[DFT (r2SCAN)] amorphous indium gallium oxide with an atomic In:Ga ratio of 1:5, O atom (bonded to 1 In and 2 Ga; 3.72 Å from the defect) at an O vacancy holding two H (charge +2; as one H on metal and a hydroxyl; the missing O was bonded to 1 In and 2 Ga; nearest metals Ga at 1.8 Å, Ga at 1.9 Å, In at 2.5 Å, Ga at 3.2 Å and Ga at 3.6 Å) (remark: such values missed their lab check; a learned potential made the glass): electric quadrupole coupling constant C_Q of the O-17 nucleus = 5.40 MHz, asymmetry η_Q of the quadrupole coupling tensor = 0.32
[LAK on r²SCAN+rVV10 geometries] Ta_Hf-doped HfS2 (P-3m1) at 4.17% site fraction, 6.2×10²⁰ Ta/cm³, bulk layered crystal, periodic array of neutral dopants, at the undoped r2SCAN+rVV10 lattice, site symmetry -3m, no spin-orbit coupling (remark: not checked against measurements; another form is close in energy, and other methods may prefer it): Ta d-band center (majority spin, in the conduction band) relative to the valence band maximum = 1.75 eV, minimum energy of the spin-majority Ta d level in the CB, measured from the valence band maximum = 1.65 eV, upper edge of the majority-spin Ta d band in the conduction band, above the VBM = 1.81 eV, occupation of the Ta d level in the conduction band in the majority-spin channel = 0.0 %, Ta-projected weight of the spin-majority Ta d states in the conduction band = 35 %
[DFT (r2SCAN)] ZrN (zirconium nitride) (Fm-3m), in shear on (111) along [-1-12], other stresses relaxed (remark: past the first instability in r2SCAN): relative volume change at 21% shear strain = 2.8 %, relative volume change at 22.8% shear strain = 3.5 %, relative volume change at 24.5% shear strain = 4.1 %, relative volume change at 26.2% shear strain = 4.8 %, relative volume change at 28% shear strain = 5.7 %
[RPBE ΔSCF on r²SCAN+rVV10 geometries] TiN(100) (clean surface), surface N atom (bonded to 5 Ti, and to Si of the adsorbate; 0.3 Å above the adsorbate-free surface's top heavy atom) beside intact adsorbed Si(nPr)(OMe)3, coverage 0.56 per nm² (remark: its lab check passed, but had no case like this): N 1s core-level binding energy relative to E_F (calibrated against one experimental peak) = 397.23 eV, ΔBE(N 1s) vs. the substrate peak = 0.01 eV
[DD-PBE0 on HSE06 geometries] AlN (aluminum nitride), point defect Pd_{Al}, charge +2, spin 1/2, about Cs symmetry, nucleus: Al with 4 N at 1.86 to 1.94 Å, 3.14 Å from the atom with the most spin, mean of 4 alike: e²qQ/h of ²⁷Al = 7.69 MHz, net spin within the atom's Voronoi cell = 0.000 electrons
[DFT (r2SCAN)] amorphous In-Ga-Zn oxide (In:Ga:Zn = 2:1:3), O atom (bonded to 3 In and 1 Zn; 3.88 Å from the defect) at an O vacancy (charge +2; the missing O was bonded to 2 In and 2 Zn; nearest metals Zn at 2.1 Å, In at 2.3 Å, In at 2.3 Å, Zn at 2.4 Å and Zn at 3.5 Å) (remark: not checked against measurements; a learned potential made the glass; without the cell's charged background, about 0.2 eV higher per unit of positive charge; with the core hole its sign may differ): initial-state O 1s core-level shift (CLS) from the mean O binding energy in the defect-free film = 0.60 eV, defect-induced initial-state shift in the O 1s binding energy of the same atom = 0.52 eV
[DFT (r2SCAN)] beta-silicon nitride (P63/m), point defect Fe_{Si}, in its lowest form at each charge (remark: the supercell may bias an open shell's anisotropy; not checked against measurements): linear strain dependence of the formation energy under in-plane biaxial tension on (001), defect charge -1, Fermi level pinned at the valence band edge = -167 meV/%, lowest slope of formation energy vs. tensile strain among defect orientations, uniaxial stress along [100], charge -1, Fermi level at the valence band maximum = -72 meV/%, strain coefficient of the formation energy (tension positive) for uniaxial loading along [100] with free lateral relaxation, most positive over orientations, charge -1, Fermi level at E_V = -20 meV/%
[HSE06 ΔSCF on r²SCAN+rVV10 geometries] Si(100)-(2×1):F with F–Si–Si–F dimers, Ti atom (in C6H18N3Ti; bonded to 3 N, and to F of the surface) of reacted Ti(NMe2)4 (split into C6H18FN3Ti (with F from the slab, with no bond to the surface) and C2H6N (on Si)), coverage 0.85 per nm² (remark: not checked against measurements; other products may be lower; less sure for a transition metal in a compound): core-level Ti 2p3/2 binding-energy shift (relative to Ti bonded to 4 N in gaseous Ti(NMe2)4) = 1.19 eV
[LAK on r²SCAN geometries] amorphous gallium zinc oxide with an atomic Ga:Zn ratio of 1:5, O atom (bonded to 4 Zn; 2.65 Å from the defect) at interstitial H (charge -1; as H on metal; nearest metals Zn at 1.7 Å, Zn at 1.7 Å, Zn at 2.2 Å, Zn at 2.8 Å and Zn at 3.4 Å) (remark: such values missed their lab check; a learned potential made the glass; usually not the lowest form at this charge): electric quadrupole coupling constant C_Q of the O-17 nucleus = -1.97 MHz
[hybrid DFT (HSE06)] CuAu-I ordered In0.5Ga0.5As (P-4m2), diffusion of As-site Se via As vacancies, an ordered alloy, path: the lowest for long-range travel within one plane, charge +2 (remark: the pair may not be bound; a rival form or path lies close; not checked against measurements): migration volume (positive if pressure raises the barrier) = 11.5 Å³, slope of migration energy vs. tensile biaxial strain in the (001) plane = -150 meV/%, (∂E_m/∂ε)_min over orientations, uniaxial stress along [100] in the tetragonal setting, tension positive = -99 meV/%, highest slope of migration energy versus tensile strain among orientations, uniaxial stress along [100] (tetragonal axes) = -48 meV/%
[RPBE//rev-vdW-DF2] loss of one O atom from adsorbed CH3NC(CH3)O to the Cu(111) surface, leaving CH3CNCH3* and O*: barrier height from the adsorbed reactant to the transition state = 2.15 eV
[hybrid DFT (HSE06)] alpha-alumina, point defect Mg_{Al}, net spin 2 μB at charge +1 and 1 μB at charge 0: transition level ε(+/0) measured from the VBM = 0.29 eV, transition level ε(+/0) measured down from the CBM = 7.82 eV